Simulation summary

Calculations on strontium aluminate (SrAl2O4) (P2_1) (temperature: 600) with Boltzmann equation in r2SCAN yield a mean lattice thermal conductivity in r2SCAN at 600 K of 1.89 W/(m K), a lattice thermal conductivity in its worst direction at 600 K by the Boltzmann equation in r2SCAN of 1.73 W/(m K), a ratio of the best direction's lattice thermal conductivity to the worst's at 600 K by the Boltzmann equation in r2SCAN of 1.16, a mean width of the phonons, as a share of their frequency, at 600 K by the Boltzmann equation in r2SCAN of 4.72 % and a share of the lattice thermal conductivity that is tunnelling between modes at 600 K by the Boltzmann equation in r2SCAN of 44.78 %.